Simulation summary

silicon-rich hydrogenated amorphous silicon nitride (SiN:H) with 13% H (modelled as Si52N56H16), reaction Si-N + H2 → Si-H + H-N of one molecule with one Si-N bond, at one 1.79 Å bond picked as typical, with the attacked Si bonded to 1 H, 2 N and 1 Si, and the leaving N to 3 Si at angles of 108° and 115° to the bond
functional: rev-vdW-DF2 on r2SCAN+rVV10 geometries
remark: barely checked against measurements; the glass is a bond-switching model; other bonds change too; probably about 0.2 eV too low, to judge by coupled cluster on molecules
TS energy (relative to the isolated molecule and bare glass): 2.47 eV
E_TS − E(lowest state of the molecule beside the bond): 1.85 eV

Ru(0001)-(2×2) with 0.25 ML of O in hcp sites, surface Ru atom (bonded to 9 Ru, and to Si of the adsorbate; 1.2 Å below the adsorbate-free surface's top heavy atom) beside reacted SiBr4 (split into Br2Si (on O and Ru) and 2 × Br (on Ru)), adsorbate coverage of 0.99 per nm²
functional: r2SCAN+rVV10
remark: other products may be lower
shortest Ru–Ru bond length: 2.57 Å
upper end of the Ru–Ru bond-length range: 2.75 Å
Ru–Si(ads) bond length: 2.38 Å

gaseous MoFCl2⁻, quintet, anion of: dichlorofluoromolybdenum
functional: ωB97X-D3(BJ)
harm. freq. (mode 1/6, ascending): 39 1/cm
harm. freq. (mode 2/6, ascending): 90 1/cm
harm. freq. (mode 3/6, ascending): 117 1/cm
harm. freq. (mode 4/6, ascending): 287 1/cm
harm. freq. (mode 5/6, ascending): 322 1/cm
harm. freq. (mode 6/6, ascending): 565 1/cm

surface reaction CNH2_ads → NH2_ads + C_ads at the Al/Ir-terminated (110) surface of IrAl
functional: rev-vdW-DF2
remark: not checked against measurements
reaction energy relative to isolated adsorbed species, without coadsorbate interactions: 0.92 eV

adsorbed CH3CHNCH3 on Al/Rh-terminated RhAl(110)
functional: rev-vdW-DF2
remark: this method missed its lab check
adsorption energy E_ads (negative = bound): -1.16 eV
formation energy relative to CH4(g), NH3(g) and H2(g): 2.30 eV

the aqueous equilibrium [In(H2O)6]³⁺ + C2F3O2⁻ ⇌ [In(C2F3O2)(H2O)5]²⁺ + H2O, ligand, in any protonation state: trifluoroacetate
functional: ωB97M-V/SMD//B3LYP-D4 with 12 explicit outer waters
remark: this method missed its lab check; the method's mean absolute error on like measurements is 1.8 log units
log K for binding at 25 °C: 1.8
standard Gibbs free energy change for the reaction at 25 °C: -10.5 kJ mol⁻¹

near-interfacial V_O in an amorphous HfO2/SiO2 bilayer, both layers amorphous, 2.0 Å into the amorphous HfO2 from interface 1, total charge 0, reaction: among the atoms of the O vacancy + H2, a step that breaks Hf-H, Hf-O, Hf-H, Hf-O, Hf-O and Hf-H and forms Hf-O, Hf-H, Hf-O, Hf-O, Hf-O, Hf-O, Hf-H, Hf-H and O-Si
functional: HSE06
remark: one path at one site in one model; may include a change elsewhere in the stack; the start differs between HSE06 and r2SCAN; not checked against measurements
energy difference between final and initial states, E_f − E_i: -0.34 eV

SnF4(001), reaction Sn* + 4 F* + 2 Ga(NMe2)3(g) → Sn vacancy + SnF2(NMe2)2(g) + 2 GaF(NMe2)2(g) at a top Sn atom (originally bonded to 6 F), 1.65 nm² cell
functional: r2SCAN+rVV10
remark: this method missed its lab check on which materials etch
overall reaction energy, normalized per atom removed: 3.94 eV